* Ba3ScAl2O9 in P-3m1: r2SCAN meta-GGA density 5.681 g/cm³, mean distance to the nearest neighbour 2.115 Å, lattice constant a 5.648 Å, lattice constant c 6.928 Å, mean distance from the Al site to its 6 nearest neighbours 1.940 Å
* ScAl6BAs8 in P3m1: r2SCAN meta-GGA density 3.780 g/cm³, mean distance to the nearest neighbour 2.400 Å, lattice constant a 3.953 Å, lattice constant c 26.53 Å, mean distance from the As site to its first shell of neighbours 2.446 Å
* ordered In0.4Ga0.6P0.8Sb0.2 in Cm: r2SCAN meta-GGA density 4.761 g/cm³, mean distance to the nearest neighbour 2.427 Å, lattice constant a 13.40 Å, lattice constant b 4.075 Å, lattice constant c 9.982 Å, β of the conventional cell 118.9 °
* Na2ScPSe2S2 in P2/m: HSE06 hybrid DFT density 3.427 g/cm³, mean distance to the nearest neighbour 2.638 Å, lattice constant a 6.564 Å, lattice constant b 3.763 Å, lattice constant c 7.066 Å, β of the conventional cell 107.2 °
* ZrTa3Sn2 in Fmm2: r2SCAN meta-GGA density 11.86 g/cm³, mean distance to the nearest neighbour 2.774 Å, lattice constant a 5.676 Å, lattice constant b 9.529 Å, lattice constant c 9.027 Å, mean distance from the Sn site to its 10 nearest neighbours 2.875 Å
* RuAlCo in Pmm2: r2SCAN meta-GGA (remark: not the ground state) density 8.432 g/cm³, mean distance to the nearest neighbour 2.490 Å, lattice constant a 2.827 Å, lattice constant b 2.831 Å, lattice constant c 9.202 Å, mean distance from the Al site to its 12 nearest neighbours 2.599 Å
* ZrPt7 intermetallic in I4/mmm: r2SCAN meta-GGA density 19.07 g/cm³, mean distance to the nearest neighbour 2.791 Å, lattice constant a 3.980 Å, lattice constant c 16.02 Å, mean distance from the Zr site to its 12 nearest neighbours 2.811 Å
* C14H12N2Te4 in P-1, at 2 GPa: r2SCAN+D3(BJ) density 3.243 g/cm³, mean distance to the nearest neighbour 1.238 Å, mean distance from the Te site to its first shell of neighbours 2.084 Å
* HfNb3Mo2Ge4 (hafnium niobium molybdenum germanide) in Amm2: r2SCAN meta-GGA density 9.464 g/cm³, mean distance to the nearest neighbour 2.594 Å, lattice constant a 3.649 Å, lattice constant b 9.445 Å, lattice constant c 9.567 Å, mean distance from the Nb site to its 6 nearest neighbours 2.690 Å
* ordered Hg0.2Mg0.8S0.6Se0.4 in Imm2: r2SCAN meta-GGA density 3.718 g/cm³, mean distance to the nearest neighbour 2.499 Å, lattice constant a 4.131 Å, lattice constant b 4.132 Å, lattice constant c 28.88 Å, mean distance from the Mg site to its 4 nearest neighbours 2.510 Å
* PtReS4 (platinum rhenium sulfide) in C2/m: r2SCAN+rVV10 density 7.710 g/cm³, mean distance to the nearest neighbour 2.388 Å, lattice constant a 12.01 Å, lattice constant b 3.344 Å, lattice constant c 6.279 Å, β of the conventional cell 119.5 °
* NbNi6Si (niobium nickel silicide) in P4/mmm: DFT (PBEsol) density 8.807 g/cm³, mean distance to the nearest neighbour 2.470 Å, lattice constant a 3.568 Å, lattice constant c 7.008 Å, mean distance from the Nb site to its 12 nearest neighbours 2.541 Å